First-principles data

| Compound | Symmetry | Case | Theory | Density of states within about 0.4 eV of the Fermi level [states/eV per atom] |
|---|---|---|---|---|
| Ca2Cu3ZnGa4 | #115 | neutral gallium antisite on the copper site (GaCu) (4-fold site), 30-atom cell | DFT-r2SCAN | 0.364 |
| aluminium diboride (AlB2) | #191 | substitutional hafnium on the aluminum site (HfAl), 1 in 18 | AM05 | 0.114 |
| Ag2Cu3NiSn2 | #6 | neutral silver vacancy (VAg) (next to 2 Ag, 4 Cu, 2 Ni and 4 Sn), 32-atom cell | DFT-HSE06 | 0.292 |
| Hf3Cu6Ga5 | C2/m | neutral Cu vacancy (6-fold site), 28-atom cell | DFT-HSE06 | 0.275 |
| CrCo2Zn2 | #139 | substitutional manganese on the chromium site (MnCr), 1 in 5 | DFT (LDA) | 0.764 |
| PtCu6Zn | #123 | neutral copper vacancy (VCu) (site 2 of 2), 32-atom cell | HISS | 0.210 |
| Fr9Bi2Sb | Immm | - | optB88-vdW | 0.725 |
| ZrAuCu | #187 | substitutional palladium on the gold site (PdAu), 11.1% Pd | DFT-r2SCAN | 0.626 |